Task: estimate the rev-vdW-DF2//r2SCAN+rVV10 result for the reaction Co* + 2 Cl* + 2 HI(g) → CoI2(g) + 2 HCl(g) at the added Co atom (originally bonded to 4 Cl) on CoCl₂(10-14) with a single CoCl₂ unit added (surface unit cell of 1.49 nm²) (remark: r2SCAN+rVV10 missed its lab check on which materials etch; its electronic state is in doubt).
Answer: energy of the overall reaction per atom removed 0.85 eV

Task: estimate the ωB97M-V//r2SCAN+rVV10 result for the reaction Li* + F* + H2O(g) → Li vacancy + Li(OH)(g) + HF(g) at a top Li atom (originally bonded to 5 F) on LiF surface with (100) orientation (surface unit cell of 1.18 nm²) (remark: r2SCAN+rVV10 missed its lab check on which materials etch).
Answer: energy of the overall reaction per atom removed 4.82 eV